Calculations on MoO₆Sr₂V (I4/m) with r2SCAN+U yield a maximum altermagnetic spin splitting of 0.24 eV, a mean altermagnetic spin-splitting energy ⟨ΔE⟩ of 0.064 eV and an energy by which the lowest altermagnetic ordering is favored over its best non-AM competitor of 25.1 meV per magnetic atom. With r²SCAN, we obtain for GaGe₂IrRu (P-4c2) a formation energy from the elements of -0.37 eV/atom. With r²SCAN, we obtain for TiNiZn (I4mm) a volume per atom of 13.3 Å3/atom. With r²SCAN, we obtain for PbTh(BO3)2 (R-3) a magnetic moment of 0.00 μB/atom. With r2SCAN+rVV10, we obtain for As₁₀Ba₃Gd₂Th₅ (P-3m1) an incompressibility of 74 GPa. With r²SCAN, we obtain for Na4V2(PO4)3 (R-3c) (element: Na) an energy relative to competing phases after complete removal of sodium of 26 meV per atom. Calculations on BaN₂O₂Si₂ (Cmc2₁) with HSE yield a calculated minimum direct band gap of 4.52 eV. Calculations on AuSc₄Te₂ (I4/mcm) with GGA-PBE yield a calculated density of 6.13 g/cm^3, an atomization energy per atom of 4.29 eV/atom and a D(E_F) of 0.98 per eV per atom. Calculations on Cu₅O₈Pd₂ (Immm) with r²SCAN yield a calculated density of 5.76 g/cm^3, an energy above the convex hull of competing phases of 49 meV per atom, an atomization energy per atom of 4.00 eV/atom and a D(E_F) of 0.24 per eV per atom. With r²SCAN, we obtain for LiCrS2 (P-3m1) an incompressibility of 66 GPa. Calculations on CoScSi (P-62m) (no spin) with r²SCAN yield a calculated density of 5.16 g/cm^3, an atomization energy per atom of 5.08 eV/atom and a D(E_F) of 0.765 per eV per atom. With r²SCAN, we obtain for AgCuSb₄Y₂ (I-42m) (no spin) a volume per atom of 24.5 Å3/atom. Calculations on a (010)-oriented surface of ClGeN (Pca2₁) with r2SCAN+D4 yield an E_vac − E_VBM of 7.76 eV. With r2SCAN+U, we obtain for Fe₂LaO₆Pr (Pmc2₁) (remark: 4f moments left out) a magnetic moment of 0.00 μB/atom. With r²SCAN, we obtain for LaUTe4 (P4mm) a formation energy from the elements of -1.33 eV/atom. With r2SCAN+U, we obtain for NaFeSn2O6 (Pm) a calculated density of 5.58 g/cm^3 and an energy above the convex hull of competing phases of 55 meV per atom. Calculations on CaCdCl2F2 (P4mm) with r²SCAN yield a magnetic moment of 0.00 μB/atom. Calculations on Ba₄CaSbTl₂ (I4/mcm) with GGA-PBEsol yield a magnetic moment of 0.00 μB/atom. With r2SCAN+U, we obtain for Ca₄O₅V (R-3m) a calculated minimum direct band gap of 1.87 eV. With r2SCAN0, we obtain for F₆MgSi (Fm-3m) a volume per atom of 12.0 Å3/atom. Calculations on KFeTi3O8 (Cm) with r2SCAN+U yield a maximum local magnetic moment of 3.96 Bohr magnetons, a spontaneous magnetization of 0.00 T and a min(E_non-FM) − E_FM of -2 meV per magnetic atom. With PBEsol+DMFT at 600 K, we obtain for Cr₃La₅O₁₈Tc₃ (Cm) (double counting: following, kelvin: 600) a DMFT magnetic-ion character of the band-edge states (lesser of the two edge values, 0 if there is no gap or a broad band defines it) of 51 %. Calculations on AcBPt₃ (P4mm) with GGA-PBE yield a calculated density of 15.40 g/cm^3, an energy above the convex hull of competing phases of -10 meV per atom, an atomization energy per atom of 6.13 eV/atom and a D(E_F) of 0.12 per eV per atom. Calculations on monoclinic BLiO₂ with r²SCAN yield a shear modulus of 36 GPa and an elastic modulus (E) of 91 GPa. Calculations on CsI₃Mg (Pm-3m) with r2SCAN+rVV10 yield a magnetic moment of 0.00 μB/atom. With r²SCAN, we obtain for MoMnAs2 (P63/mmc) a calculated bandgap energy of 0.00 eV. With PBEsol+DMFT at 600 K with a fixed double counting, paramagnetic, we obtain for CFe₂Gd₂Si (Immm) a paramagnetic DMFT band gap of 0.0 eV, a DMFT mass renormalization of 1.4, an electronic specific heat coefficient γ per formula unit from dynamical mean-field theory of 7.8 mJ/(mol K²), a DMFT instantaneous local magnetic moment of 1.81 Bohr magnetons and a long-time local moment from DMFT of 0.4 Bohr magnetons. With r2SCAN+rVV10, we obtain for CuInSe₄Sn (I-4) a calculated bandgap energy of 0.61 eV. Experiment gives CuInSe4Sn (tetragonal) a band gap of 0.71 eV. Calculations on SrPt5Te (P4/mmm) with r²SCAN yield a magnetic moment of 0.00 μB/atom. With r²SCAN, we obtain for Cl₄Cs₂ITl (P4/mmm) a calculated density of 3.53 g/cm^3, an energy above the convex hull of competing phases of 97 meV per atom and an atomization energy per atom of 2.70 eV/atom. Calculations on Fe2O3 (C2/m) with HSE yield an E_g (HSE06) of 3.15 eV. Experimentally, Fe2O3 (phase not stated) has a band gap of 2.2 eV (bulk). Calculations on D022 MoNi₃ with GGA-PBE yield a magnetic moment of 0.00 μB/atom.